SiO2 (amorphous, dried, strained and exposed Si, free OH: 1.4/nm²), surface O atom (bonded to Si, and to Si of the adsorbate; 0.9 Å below the adsorbate-free surface's top heavy atom) beside reacted SiF4 (split into F3Si (on O) and F (on Si)), coverage 0.69 per nm² by PBEsol ΔSCF on r²SCAN+rVV10 geometries (remark: its lab check passed, but had no case like this; one small patch, and a learned potential made the glass; the surface is metastable, as it has a lower form; other products may be lower) => O 1s core ionization energy (relative to the vacuum level of the surface with no adsorbate, calibrated using one experimental peak) 538.90 eV, ΔBE(O 1s) vs. the substrate peak 0.72 eV